According to PBEsol, randomly placed Cl atoms on N sites in HfN in Fm-3m (24% of N sites, equivalent to 12.0 per 100 total lattice sites) (remark: the lattice partly rebuilt itself on relaxing; a cell changed shape, which a film might not allow; not fully relaxed) has a root-mean-square displacement of the atoms from their lattice sites of 0.34 Å and a largest principal strain against the perfect crystal at equal volume (in any cell, uncertain by up to 2 points) of 8.9 %.

According to r2SCAN+rVV10, vacancy-compensated Ba-doped Pca2₁ HfO2, Ba on 3.12% of cation sites and vacancies on 1.56% of O sites ((001) film, +2% biaxial strain, Hf31BaO63 SQS cell, single domain, axis 1 = long axis, axis 3 ∥ P (fluorite reference)) (remark: not checked against measurements) has a piezoelectric constant e33 of -2.09 C/m², a piezoelectric constant e31 of -3.14 C/m², a piezoelectric constant e32 of -2.05 C/m², a piezoelectric constant e15 of -0.63 C/m² and a piezoelectric constant e24 of 0.32 C/m².